Simulation summary

| Formula | Space group | System | Method | Remark | Result |
|---|---|---|---|---|---|
| Na2Ti2Sb2O | I4/mmm | neutral Sb self-interstitial, supercell size: 35 atoms, reference: pure elements | r²SCAN+rVV10 | doubtful: it includes the strain energy of another functional's geometry | formation energy 3.02 eV |
| CdHgSe2 | P3m1 | (11-20)-oriented surface, 6.5 Å thick film | LDA | doubtful: it includes the strain energy of another functional's geometry | surface energy σ 0.40 J/m^2 |